DFT results

Crystal  Symmetry  Theory  Remark  Result
CrTe2  Cmce  r2SCAN+rVV10  elastically unstable  elastic stiffness constant C<sub>11</sub> 75.5 GPa; elastic stiffness constant C<sub>12</sub> 26.5 GPa; elastic stiffness constant C<sub>13</sub> 28.0 GPa; elastic stiffness constant C<sub>22</sub> 63.2 GPa; elastic stiffness constant C<sub>23</sub> 24.6 GPa; elastic stiffness constant C<sub>33</sub> 45.4 GPa
Zn<sub>7</sub>Al<sub>2</sub>  No. 162  r²SCAN  -  elastic stiffness constant C<sub>11</sub> 118 GPa; elastic stiffness constant C<sub>12</sub> 65.1 GPa; elastic stiffness constant C<sub>13</sub> 79.9 GPa; elastic stiffness constant C<sub>33</sub> 114 GPa; elastic stiffness constant C<sub>44</sub> 47.3 GPa; elastic stiffness constant C<sub>15</sub> -16.9 GPa
Ba3Pd2P2  Immm  r2SCAN+rVV10  -  elastic stiffness constant C<sub>44</sub> 18.7 GPa; elastic stiffness constant C<sub>55</sub> 12.8 GPa; elastic stiffness constant C<sub>66</sub> 17.7 GPa
C<sub>7</sub>H<sub>8</sub>O<sub>2</sub>S  No. 2  r2SCAN+rVV10  -  elastic stiffness constant C<sub>45</sub> 0.3 GPa; elastic stiffness constant C<sub>46</sub> 0.2 GPa; elastic stiffness constant C<sub>56</sub> 5.5 GPa